## GeSi3 in I-42d, +3% uniaxial strain along [100]
GFN1-xTB (tight binding) results
atomic volume: 22.8 Å^3/atom

## Mg2BiAsO6 in Cmcm
MACE-MPA-0 (machine-learned potential) results
atomic volume: 13.7 Å^3/atom

## Cd<sub>3</sub>HgSe<sub>2</sub>Te<sub>2</sub> in P3m1, No. 156
DFT (PBEsol) results
atomic volume: 31.2 Å^3/atom

## scandium indium nitride (ScIn<sub>2</sub>N<sub>3</sub>) in P-3m1, No. 164, -0.75% biaxial strain in the (0001) plane
SevenNet-0 (machine-learned potential) results
atomic volume: 12.4 Å^3/atom

## intermetallic Ti<sub>2</sub>PdAl<sub>8</sub> in P4/mmm, No. 123
DFT (r2SCAN) results
atomic volume: 16.0 Å^3/atom

## magnesium cadmium mercury telluride (MgCd<sub>2</sub>HgTe<sub>4</sub>) in Pm, No. 6, at 2 GPa
hybrid DFT (HSE06) results
atomic volume: 33.4 Å^3/atom

## vanadium tantalum molybdenum carbide (V<sub>3</sub>Ta<sub>2</sub>MoC<sub>6</sub>) in P4mm, No. 99
DFT (r2SCAN) results
atomic volume: 10.0 Å^3/atom

## Ca<sub>6</sub>S<sub>5</sub>Se in C2/m, No. 12, at 6 GPa
DFT (PBEsol) results
atomic volume: 21.0 Å^3/atom